Relaxed structures from a DFT study of these cases:
- C on O's site with added H near the interface of amorphous HfO2 on amorphous InGaZn4O7
- C on O's site near the interface of amorphous HfO2 on amorphous InGaZn4O7

They can include metastable forms and reference structures, such as a clean host or a free molecule. Learned potentials proposed many of the starting structures, and made any amorphous part.

A periodic cell (CGa11Hf40In11O156Zn44, charge -1, net moment 1 μB), relaxed in r2SCAN:
263
Lattice="11 0 0 0 11 0 0 0 26.5684" pbc="T T T"
O 4.403 8.579 0.137
O 10.942 7.083 0.537
O 2.953 6.453 0.685
In 1.492 2.482 0.843
O 6.777 8.934 0.925
O 9.733 9.462 0.86
Zn 7.352 7.076 1.109
Zn 0.167 10.756 1.055
O 6.189 5.512 1.3
Zn 5.904 1.76 1.44
O 1.897 9.938 1.413
O 1.287 4.443 1.477
Zn 2.894 8.335 1.496
O 5.182 10.946 1.493
In 8.003 10.477 1.579
O 10.874 1.545 2.01
Zn 4.453 5.982 1.992
Zn 3.345 0.029 2.147
O 7.823 1.426 2.248
Zn 10.172 7.895 2.178
O 2.651 1.825 2.464
Zn 5.548 9.123 2.529
O 5.407 3.209 2.578
O 8.908 4.106 2.667
Zn 6.933 4.333 2.698
Ga 9.311 2.341 2.759
O 8.429 7.23 2.778
O 4.265 7.763 2.901
Zn 1.499 5.155 3.22
O 3.482 5.374 3.605
O 0.127 6.492 3.642
O 7.063 9.947 3.581
Zn 0.997 1.803 3.7
In 3.757 3.168 3.762
O 10.263 9.156 3.906
O 4.014 10.54 3.993
In 9.048 5.69 4.124
O 1.723 3.487 4.417
Zn 5.801 0.174 4.451
O 9.957 1.856 4.499
Zn 8.214 8.675 4.462
O 7.095 4.86 4.622
O 2.206 8.344 4.556
Ga 3.613 6.991 4.652
Zn 10.138 10.924 4.719
Ga 0.421 7.943 4.761
O 1.29 0.274 5.067
O 5.066 2.007 5.05
Ga 2.766 10.01 5.172
Zn 6.401 3.325 5.482
O 8.279 7.189 5.677
O 5.054 7.359 5.771
Zn 1.034 4.667 5.868
O 10.04 4.943 5.867
Zn 9.569 3.035 6.102
O 2.389 6.063 6.145
Zn 6.536 6.111 6.111
O 8.882 10.38 6.103
O 5.998 10.768 6.455
Ga 1.215 1.345 6.606
O 0.112 7.94 6.577
Zn 4.72 1.303 6.818
O 7.783 2.384 6.757
O 0.474 2.983 6.899
O 5.368 4.449 6.871
Zn 5.314 8.912 6.911
O 3.289 9.486 6.904
Ga 7.679 0.466 6.975
In 9.466 6.569 7.342
O 2.877 1.133 7.38
Zn 3.716 5.275 7.388
Zn 10.187 9.569 7.352
Zn 1.95 7.647 7.529
O 0.122 0.297 7.674
O 7.61 5.574 7.989
In 6.626 3.653 8.424
Ga 2.668 10.495 8.478
O 5.253 2.012 8.567
Zn 0.682 3.927 8.657
O 10.783 5.637 8.706
O 3.425 6.825 8.65
O 6.169 8.317 8.706
O 9.368 8.418 8.738
O 7.665 0.228 8.795
O 2.634 4.134 8.88
O 1.504 9.099 8.879
Zn 3.325 2.353 9.229
Ga 0.247 0.997 9.386
Zn 4.336 8.309 9.554
O 4.182 10.269 9.648
Zn 5.772 0.497 9.66
In 6.798 6.448 9.728
O 2.037 0.813 9.811
O 10.71 2.675 9.776
In 7.724 9.35 9.917
O 5.383 4.906 10.106
In 10.932 9.008 10.264
O 10.089 10.992 10.342
O 7.45 3.129 10.408
In 3.324 5.54 10.369
Zn 8.303 1.354 10.451
Ga 10.41 5.94 10.468
O 8.582 6.053 10.872
O 0.613 7.194 11.042
O 4.032 2.123 11.084
O 6.921 0.006 11.215
Zn 5.637 3.274 11.316
O 3.762 7.477 11.312
O 6.639 7.803 11.37
O 9.13 8.955 11.499
In 3.365 0.042 11.581
Zn 10.89 2.664 11.72
Zn 8.589 4.233 11.655
O 10.663 4.606 11.737
O 1.564 9.976 12.016
Zn 2.081 8.11 12.078
O 2.665 4.829 12.241
Zn 9.478 10.753 12.243
O 9.205 1.721 12.314
Zn 2.856 2.797 12.521
Zn 8.291 7.513 12.497
Ga 5.164 7.924 12.507
O 4.729 9.714 12.667
O 1.087 1.961 13.022
Zn 0.869 5.47 13.046
Zn 6.427 10.712 13.123
O 5.432 3.508 13.229
O 3.781 0.95 13.533
O 8.332 4.113 13.585
O 5.39 6.467 13.664
O 1.487 7.248 13.704
Zn 1.044 10.951 13.743
Zn 3.772 5.148 13.902
O 9.394 6.773 13.901
O 10.118 9.992 13.909
Ga 8.494 2.258 14.005
Zn 6.55 4.877 13.978
O 7.119 8.924 14.029
Zn 10.76 8.114 14.183
O 2.975 3.272 14.485
C 7.038 1.071 14.559
O 0.099 4.573 14.648
Zn 3.98 10.302 14.675
Hf 4.83 2.206 14.774
Hf 1.01 2.775 15.031
O 4.34 8.374 15.016
O 2.078 9.772 14.987
Hf 8.537 10.038 15.216
Hf 9.293 5.265 15.289
O 9.813 2.188 15.361
O 7.21 5.878 15.547
Hf 6.263 7.695 15.527
Hf 2.45 7.768 15.514
O 1.021 0.897 15.608
O 3.002 5.827 15.601
O 7.414 0.639 16.016
O 5.075 3.817 16.081
O 0.472 8.02 16.097
O 4.673 0.689 16.154
O 8.297 8.26 16.162
O 8.168 3.854 16.316
O 9.985 10.069 16.581
O 1.778 3.345 16.857
Hf 1.151 10.342 16.886
O 5.896 9.1 17.011
O 9.778 6.022 17.145
O 5.308 6.527 17.079
Hf 8.833 2.127 17.238
Hf 3.358 4.641 17.2
Hf 6.591 4.736 17.388
Hf 9.926 8.041 17.398
O 2.712 8.758 17.352
Hf 5.813 0.046 17.653
O 1.964 0.68 18.102
O 10.288 1.006 18.23
O 10.209 3.49 18.157
Hf 4.388 7.932 18.206
O 7.278 2.934 18.341
O 2.987 6.225 18.434
Hf 0.94 2.292 18.532
O 4.89 4.237 18.548
O 7.662 0.41 18.576
O 0.156 9.4 18.624
O 7.654 5.88 18.791
O 8.644 8.677 18.894
O 4.707 9.896 18.937
O 5.144 1.475 19.213
Hf 9.537 5.129 19.217
O 2.329 3.795 19.256
O 0.314 6.845 19.378
Hf 9.398 10.577 19.471
O 5.567 7.441 19.831
Hf 4.185 3.229 20.127
Hf 7.194 2.018 20.231
Hf 1.829 5.653 20.157
Hf 7.623 7.649 20.274
Hf 1.033 8.733 20.322
O 8.599 3.683 20.434
O 0.632 1.986 20.534
O 2.382 10.277 20.539
Hf 4.346 10.947 20.557
O 8.966 1.134 20.69
O 10.926 4.653 20.745
O 2.711 7.561 20.717
O 8.988 6.418 20.951
O 10.872 10.327 21.018
O 5.908 3.37 21.13
O 3.341 1.63 21.189
O 3.598 4.987 21.227
O 8.357 9.511 21.247
O 6.237 0.438 21.3
Hf 9.984 2.719 21.561
Hf 4.684 7.353 21.688
Hf 1.57 0.675 21.832
O 4.694 9.439 21.903
O 10.974 7.97 22.035
O 6.701 7.977 22.144
O 1.403 5.89 22.341
Hf 10.212 5.877 22.495
O 5.79 5.856 22.623
O 7.893 2.49 22.667
Hf 6.614 10.027 22.681
Hf 9.895 9.824 22.816
O 10.821 1.125 22.92
O 1.759 3.229 22.961
Hf 6.585 4.035 22.977
O 1.632 9.713 23.005
O 10.312 3.907 23.197
Hf 2.975 4.651 23.18
O 3.582 7.214 23.383
Hf 1.561 7.697 23.425
O 8.292 5.449 23.455
O 8.301 10.849 23.537
O 4.653 3.46 23.631
O 8.857 8.213 23.742
O 2.341 0.969 23.785
Hf 7.109 7.056 24.085
O 5.749 0.579 24.167
Hf 0.557 2.428 24.475
O 10.978 6.707 24.454
O 6.081 8.866 24.49
Hf 7.775 1.461 24.648
O 10.775 9.652 24.724
Hf 4.081 1.848 24.836
Zn 9.161 4.092 24.905
O 2.477 5.617 24.901
O 7.202 3.537 24.971
Hf 1.847 10.397 25.015
O 9.562 2.055 25.104
O 5.601 6.079 25.241
O 2.157 8.372 25.259
Hf 3.905 7.114 25.5
O 2.421 2.869 25.58
Hf 9.86 8.074 25.628
O 0.006 4.072 25.728
O 3.693 10.982 25.721
O 8.185 6.997 25.897
O 0.826 0.852 26.046
Hf 5.576 10.134 26.059
O 7.309 0.315 26.28
Zn 5.921 4.361 26.263
O 5.134 2.551 26.36
Hf 1.097 5.611 26.423

A periodic cell (CGa11Hf40In11O156Zn44, charge +3, net moment 1 μB), relaxed in r2SCAN:
263
Lattice="11 0 0 0 11 0 0 0 26.5684" pbc="T T T"
O 4.408 8.653 0.054
O 10.971 7.196 0.546
O 2.97 6.504 0.617
In 1.422 2.623 0.878
O 6.771 8.996 0.909
O 9.717 9.551 0.859
Zn 7.343 7.137 1.119
O 1.917 10.062 1.086
Zn 0.057 10.895 1.148
O 6.169 5.59 1.309
Zn 2.908 8.408 1.385
O 5.213 0.013 1.522
Zn 5.867 1.854 1.481
O 1.273 4.574 1.485
In 7.968 10.537 1.618
Zn 4.383 5.955 1.946
Zn 3.348 0.136 2.082
O 10.803 1.641 2.061
Zn 10.128 7.905 2.194
O 7.741 1.48 2.291
O 2.574 1.874 2.466
O 5.266 3.342 2.525
Zn 5.549 9.163 2.509
O 8.82 4.151 2.691
Zn 6.844 4.393 2.733
Ga 9.224 2.394 2.822
O 8.381 7.28 2.801
O 4.235 7.821 2.784
Zn 1.414 5.198 3.274
O 3.398 5.456 3.617
O 7.028 9.972 3.589
Zn 0.932 1.857 3.736
O 0.029 6.488 3.665
In 3.674 3.231 3.779
O 10.265 9.166 3.883
O 3.93 10.538 3.911
In 8.962 5.713 4.151
Zn 5.717 0.223 4.371
O 9.879 1.856 4.534
O 1.657 3.532 4.453
Ga 3.66 7.116 4.486
O 2.158 8.312 4.519
Zn 8.166 8.694 4.501
O 7 4.861 4.656
Zn 10.099 10.922 4.695
Ga 0.368 7.922 4.776
O 1.228 0.281 5.042
O 4.977 2.038 5.016
Ga 2.693 10.011 5.109
Zn 6.314 3.334 5.529
O 8.194 7.175 5.7
O 5.006 7.359 5.688
O 9.939 4.903 5.881
Zn 0.921 4.621 5.964
O 8.825 10.331 6.048
Zn 9.463 3.016 6.133
Zn 6.45 6.101 6.148
O 2.211 5.967 6.43
O 5.934 10.808 6.367
Ga 1.129 1.298 6.615
O 0.011 7.88 6.568
Zn 4.624 1.289 6.77
O 7.685 2.359 6.761
Zn 5.306 8.946 6.751
O 3.273 9.489 6.804
Ga 7.623 0.444 6.889
O 0.358 2.908 6.953
O 5.277 4.426 6.951
In 9.379 6.493 7.34
Zn 10.088 9.486 7.308
O 2.798 1.103 7.375
Zn 3.614 5.187 7.496
Zn 1.828 7.47 7.631
O 0.112 0.151 7.668
O 7.545 5.459 8.036
O 6.278 8.245 8.37
Ga 2.6 10.373 8.351
In 6.518 3.567 8.487
O 5.154 1.929 8.571
O 7.674 0.151 8.697
Zn 0.574 3.787 8.74
O 10.668 5.51 8.722
O 9.367 8.319 8.744
O 3.48 6.753 8.91
O 1.499 8.95 8.873
O 2.529 4.013 9.018
Zn 3.27 2.238 9.233
Ga 0.163 0.827 9.383
Zn 4.551 8.266 9.426
Zn 5.763 0.395 9.549
O 4.152 10.168 9.516
In 6.606 6.377 9.668
O 1.966 0.678 9.767
O 10.535 2.472 9.796
In 7.672 9.22 9.776
O 5.334 4.728 10.23
Zn 8.322 1.237 10.304
In 10.904 8.844 10.259
O 10.059 10.789 10.383
O 7.337 2.946 10.456
In 3.292 5.387 10.498
Ga 10.255 5.828 10.45
O 8.391 6.071 10.867
O 5.937 7.993 10.919
O 0.47 7.029 11.12
O 6.922 10.859 11.054
O 3.952 1.87 11.206
In 3.197 10.815 11.335
Zn 5.533 3.096 11.544
Zn 8.371 4.211 11.511
O 8.917 8.757 11.511
O 10.37 4.429 11.688
Zn 10.704 2.5 11.755
O 1.518 9.676 11.921
Zn 2.004 7.821 12.14
O 2.233 4.566 12.22
O 3.712 6.846 12.175
Zn 9.313 10.487 12.233
O 9.061 1.433 12.342
Zn 2.602 2.675 12.296
Zn 8.355 7.246 12.533
Ga 5.113 8.005 12.635
O 4.542 9.886 12.745
O 0.994 1.664 12.918
Zn 6.342 10.745 12.866
Zn 0.459 5.333 13.084
O 6.115 1.733 13.218
O 5.038 4.095 13.344
Ga 7.905 2.254 13.485
O 8.066 4.085 13.475
O 6.601 7.151 13.486
Zn 3.485 5.306 13.58
Zn 1.018 10.716 13.621
O 9.614 6.457 13.841
O 1.431 7.01 13.806
Zn 6.471 5.194 13.896
O 10.204 9.766 13.901
O 3.083 2.442 14.266
Zn 10.773 7.907 14.321
O 7.112 9.88 14.445
O 10.895 4.014 14.622
O 4.52 8.112 14.705
Hf 4.954 2.396 14.828
Zn 4.117 10.108 14.761
O 2.176 9.735 14.895
Hf 1.207 2.524 14.964
C 7.877 1.631 15.338
Hf 9.275 5.075 15.355
Hf 2.572 7.66 15.449
Hf 8.898 9.977 15.382
O 3.074 5.681 15.466
O 0.688 0.777 15.565
O 7.265 5.749 15.636
Hf 6.499 7.748 15.595
O 4.644 0.586 15.872
O 8.918 1.091 15.899
O 6.796 1.658 15.987
O 8.504 8.134 16.006
O 5.091 3.815 16.188
O 0.656 7.933 16.151
O 8.373 3.653 16.504
O 1.921 3.262 16.72
O 10.17 9.859 16.882
Hf 1.285 10.268 16.91
O 5.438 6.633 17.047
O 5.914 9.172 16.952
O 9.87 5.884 17.065
O 2.942 8.807 17.148
Hf 3.404 4.663 17.215
Hf 6.679 4.769 17.515
Hf 5.768 0.132 17.598
Hf 10.257 7.824 17.589
O 2.186 0.677 17.922
Hf 8.863 2.153 17.858
O 7.726 0.297 18.241
O 10.53 0.933 18.209
Hf 4.484 7.985 18.217
O 2.993 6.33 18.302
O 10.356 3.457 18.419
Hf 1.117 2.243 18.482
O 4.953 4.42 18.588
O 7.316 3.103 18.703
O 0.501 9.276 18.732
O 7.753 5.947 18.775
O 8.81 8.605 18.839
O 4.772 9.968 18.918
O 5.108 1.568 19.129
O 2.421 3.887 19.113
O 0.197 6.664 19.155
Hf 9.613 5.184 19.304
Hf 9.516 10.498 19.381
O 5.656 7.516 19.842
Hf 4.234 3.328 20.134
Hf 1.876 5.747 20.085
O 9.079 1.414 20.241
Hf 7.707 7.752 20.294
Hf 4.457 0.091 20.53
O 0.904 2.039 20.48
O 2.488 10.57 20.477
Hf 7.267 2.252 20.648
O 2.811 7.634 20.581
Hf 1.265 9.01 20.573
O 8.736 3.887 20.712
O 0.097 4.713 20.773
O 9.057 6.508 20.97
O 10.849 10.481 20.96
O 8.413 9.639 21.123
O 5.878 3.642 21.189
O 3.507 4.988 21.216
O 6.334 0.547 21.289
O 3.545 1.758 21.343
Hf 10.29 2.834 21.463
Hf 4.744 7.514 21.71
O 4.76 9.574 21.874
Hf 1.738 0.826 21.973
O 10.961 8.04 22.038
O 6.783 8.107 22.151
O 1.43 6.018 22.349
Hf 10.232 5.939 22.536
O 5.794 6.018 22.62
O 7.696 2.542 22.674
O 1.676 9.713 22.675
Hf 6.649 10.128 22.722
O 10.851 1.222 22.838
Hf 9.971 9.938 22.797
O 1.749 3.126 22.911
Hf 6.533 4.223 23.089
O 10.347 3.954 23.183
Hf 2.874 4.66 23.152
O 3.58 7.399 23.361
O 8.314 5.555 23.493
Hf 1.534 7.823 23.476
O 8.356 10.988 23.47
O 4.618 3.608 23.688
O 8.879 8.392 23.777
O 2.282 0.897 23.974
Hf 7.174 7.191 24.116
O 5.763 0.625 24.162
Hf 0.523 2.43 24.524
O 10.953 6.772 24.478
O 6.104 8.958 24.477
O 10.953 9.702 24.648
Hf 7.742 1.539 24.668
O 2.469 5.704 24.84
Hf 4.072 1.961 24.876
Zn 9.193 4.17 24.912
O 7.254 3.625 25.006
O 9.558 2.103 25.062
O 5.663 6.132 25.208
O 2.166 8.436 25.293
Hf 3.95 7.156 25.434
Hf 1.92 10.458 25.439
O 2.413 2.948 25.59
O 0.023 4.124 25.733
Hf 9.888 8.206 25.65
O 3.775 0.148 25.856
O 8.224 7.124 25.917
Hf 5.621 10.211 26.068
O 0.753 0.98 26.155
O 7.358 0.364 26.274
O 5.198 2.615 26.343
Zn 5.97 4.436 26.302
Hf 1.101 5.711 26.401

A periodic cell (CGa11Hf40In11O156Zn44, charge +4), relaxed in r2SCAN:
263
Lattice="11 0 0 0 11 0 0 0 26.5684" pbc="T T T"
O 4.413 8.618 0.165
O 2.986 6.483 0.639
O 0.019 7.167 0.566
O 9.729 9.507 0.842
In 1.397 2.579 0.879
O 6.796 8.941 0.927
Zn 7.369 7.079 1.099
O 1.923 10.021 1.111
Zn 0.071 10.846 1.137
O 6.177 5.55 1.291
Zn 5.904 1.81 1.426
O 1.296 4.529 1.501
Zn 2.894 8.363 1.459
In 7.981 10.498 1.606
O 5.231 10.97 1.565
Zn 4.419 5.974 1.972
Zn 3.359 0.098 2.097
O 10.811 1.582 2.071
Zn 10.149 7.892 2.18
O 7.768 1.437 2.289
O 2.571 1.836 2.465
O 5.316 3.273 2.511
Zn 5.559 9.084 2.52
O 8.855 4.122 2.672
Zn 6.877 4.357 2.684
Ga 9.241 2.362 2.812
O 8.408 7.253 2.788
O 4.214 7.792 2.869
Zn 1.436 5.19 3.26
O 3.421 5.413 3.613
O 7.022 9.944 3.595
Zn 0.947 1.833 3.742
In 3.684 3.207 3.715
O 0.059 6.495 3.672
O 10.233 9.175 3.895
O 3.906 10.574 3.971
In 9.004 5.691 4.122
Zn 5.718 0.218 4.342
O 1.679 3.512 4.449
O 9.887 1.865 4.542
O 2.132 8.342 4.512
Zn 8.178 8.668 4.455
O 7.042 4.869 4.608
Ga 3.569 7.043 4.586
Zn 10.077 10.931 4.716
Ga 0.353 7.945 4.778
O 4.985 2.053 4.998
O 1.204 0.282 5.086
Ga 2.669 10.013 5.143
Zn 6.31 3.357 5.454
O 8.229 7.181 5.682
O 4.989 7.37 5.706
Zn 0.992 4.66 5.922
O 9.997 4.938 5.875
Zn 9.495 3.052 6.114
Zn 6.477 6.139 6.057
O 8.824 10.368 6.094
O 2.303 6.083 6.262
O 5.916 10.842 6.374
Ga 1.113 1.328 6.635
O 0.038 7.935 6.59
Zn 4.59 1.323 6.732
O 7.698 2.394 6.741
Zn 5.312 8.98 6.692
Ga 7.612 0.475 6.907
O 0.387 2.962 6.939
O 5.328 4.506 6.882
O 3.178 9.45 6.868
In 9.433 6.536 7.315
O 2.786 1.109 7.398
Zn 3.659 5.278 7.412
Zn 10.092 9.53 7.35
Zn 1.899 7.627 7.579
O 0.073 0.222 7.712
O 7.626 5.474 7.977
O 6.29 8.33 8.313
In 6.578 3.603 8.377
Ga 2.546 10.422 8.417
O 5.144 2.034 8.497
O 7.626 0.229 8.731
Zn 0.584 3.888 8.706
O 10.7 5.617 8.746
O 3.454 6.86 8.816
O 9.334 8.396 8.794
O 2.554 4.112 8.853
O 1.421 9.032 8.959
Zn 3.233 2.323 9.177
Zn 4.56 8.35 9.347
Ga 0.112 0.917 9.415
Zn 5.685 0.477 9.46
In 6.685 6.413 9.551
O 4.105 10.239 9.555
O 1.917 0.751 9.805
O 10.579 2.598 9.78
In 7.623 9.328 9.783
O 5.317 4.849 10.104
In 10.803 8.983 10.342
Zn 8.251 1.337 10.427
O 7.351 3.079 10.383
In 3.261 5.463 10.388
Ga 10.225 5.929 10.464
O 9.976 10.95 10.47
O 6.007 7.962 10.787
O 8.36 6.125 10.88
O 6.762 0.082 11.063
O 3.916 2.026 11.09
O 0.359 7.185 11.206
Zn 5.528 3.221 11.284
In 3.124 10.951 11.41
Zn 8.352 4.244 11.627
O 8.749 8.955 11.572
Zn 10.722 2.609 11.721
O 10.352 4.529 11.687
O 2.222 4.605 12.003
O 3.625 6.831 12.086
O 1.449 9.848 12.081
Zn 1.986 7.976 12.173
Zn 2.603 2.746 12.349
O 9.038 1.695 12.44
Ga 5.125 7.842 12.405
Zn 9.211 10.687 12.378
Zn 8.265 7.345 12.523
O 4.443 9.545 12.502
Zn 5.775 0.029 12.626
O 0.942 1.855 13.003
Zn 0.191 5.558 13.133
O 5.502 3.515 13.231
O 4.214 0.799 13.53
O 6.427 7.112 13.514
O 8.213 4.29 13.606
Zn 2.923 5.461 13.586
O 9.609 6.668 13.744
O 1.482 7.08 13.816
Zn 0.855 10.836 13.811
Zn 6.41 5.04 13.954
O 9.968 9.897 14.031
Ga 8.584 2.564 14.071
O 7.265 10.942 14.106
O 2.826 3.182 14.339
Zn 10.803 8.1 14.33
Zn 3.801 10.109 14.439
Hf 4.608 2.466 14.737
C 7.465 1.014 14.776
O 10.848 4.542 14.821
Hf 0.849 2.743 15.003
O 4.388 8.31 14.995
O 1.981 9.597 15.032
O 9.851 2.127 15.384
Hf 9.162 5.565 15.515
O 3.125 5.757 15.473
O 1.104 0.843 15.556
O 6.982 5.78 15.686
Hf 2.443 7.663 15.693
Hf 6.187 7.688 15.699
O 8.426 7.813 15.677
Hf 8.665 9.727 15.653
O 7.748 0.81 16.034
O 5.026 1.022 16.125
O 5.025 3.902 16.105
O 0.477 7.505 16.171
O 8.228 3.852 16.347
O 6.667 9.513 16.475
O 10.237 9.698 16.718
O 1.733 3.332 16.766
Hf 1.283 10.478 17.043
Hf 3.301 4.58 17.144
O 5.249 6.862 17.258
Hf 8.997 2.2 17.375
O 2.679 8.829 17.416
Hf 6.555 4.729 17.482
O 9.707 5.946 17.47
Hf 6.013 0.182 17.576
Hf 10.455 7.798 17.864
O 2.28 0.826 18.04
O 10.577 0.915 18.02
O 2.797 6.215 18.21
O 10.278 3.407 18.379
O 7.883 0.605 18.496
Hf 1.083 2.307 18.538
O 4.857 4.295 18.531
O 7.628 3.266 18.641
Hf 4.093 7.858 18.584
O 8.762 8.663 18.7
O 4.92 9.88 18.655
O 7.465 5.943 18.83
O 0.364 9.521 18.823
O 5.342 1.538 19.179
O 2.4 3.824 19.173
Hf 9.13 4.861 19.36
O 0.553 7.098 19.463
Hf 9.575 10.559 19.497
O 5.659 7.589 19.892
Hf 4.252 3.231 20.146
Hf 1.85 5.619 20.136
Hf 7.709 7.775 20.223
O 2.556 10.36 20.338
O 3.027 7.565 20.429
Hf 4.49 10.949 20.377
O 0.928 1.974 20.525
Hf 7.296 2.028 20.48
O 9.194 1.276 20.599
O 10.973 4.702 20.645
Hf 1.238 8.826 20.562
O 9.038 6.439 20.814
O 8.61 3.738 20.962
O 5.952 3.495 21.086
O 8.635 9.506 21.058
O 0.005 10.432 21.087
O 6.388 0.321 21.187
O 3.562 1.574 21.235
O 3.581 4.944 21.175
Hf 10.336 2.724 21.541
Hf 4.821 7.488 21.763
Hf 1.777 0.596 21.907
O 4.702 9.551 21.88
O 10.907 7.967 22.112
O 6.828 8.144 22.16
O 1.458 5.993 22.261
Hf 10.239 5.897 22.424
O 5.875 5.96 22.606
O 1.853 9.501 22.569
O 7.526 2.278 22.695
Hf 9.913 9.847 22.811
Hf 6.489 10.145 22.837
O 10.97 1.204 22.873
O 1.919 3.207 23.024
Hf 6.684 4.115 22.958
O 10.433 3.932 23.184
Hf 3.059 4.732 23.166
O 3.575 7.208 23.332
O 8.375 5.537 23.39
Hf 1.528 7.75 23.516
O 8.308 10.87 23.491
O 4.737 3.568 23.651
O 8.872 8.334 23.832
O 2.342 0.788 23.915
Hf 7.189 7.114 24.098
O 5.713 0.515 24.189
Hf 0.631 2.41 24.501
O 10.977 6.682 24.516
O 5.975 8.824 24.516
O 0.045 9.569 24.586
Hf 7.779 1.514 24.659
Hf 4.099 1.939 24.842
O 7.355 3.636 24.934
Zn 9.283 4.134 24.909
O 2.505 5.666 24.883
O 9.602 2.05 24.988
O 5.675 6.105 25.22
O 2.277 8.431 25.262
Hf 3.99 7.155 25.467
Hf 1.968 10.431 25.458
O 2.479 2.844 25.649
Hf 9.908 8.123 25.648
O 0.08 4.038 25.775
O 3.79 0.148 25.91
O 8.256 7.01 25.911
O 0.762 0.928 26.134
Hf 5.607 10.156 26.115
Zn 6.018 4.413 26.229
O 7.345 0.313 26.27
O 5.316 2.567 26.266
Hf 1.132 5.668 26.414
